Formula & Method & Remark & LO phonon at Γ [cm⁻¹] \\
\hline
tetragonal BaMoO4 & BLYP & the highest of several in any direction & 863 \\